Computed values

Q: What does optB88-vdW//r2SCAN+rVV10 give for the reaction RuCpEt(CO)2 → Ru(C5H5)Et(CO)* + CO* (RuCpEt(CO)2 = dicarbonyl(cyclopentadienyl)(ethyl)ruthenium) at a full inhibitor layer of (dimethylamino)trimethylsilane (bound by SiMe3(NMe2) → SiC5H14N* + ½ H2; 1.9 per nm²) on bare Ru(0001) (1.57 nm² cell) (remark: not checked against measurements; the inhibitors move aside, over an unknown barrier)?
A: The reaction energy to the adsorbed products, relative to the separated reactants is -2.17 eV.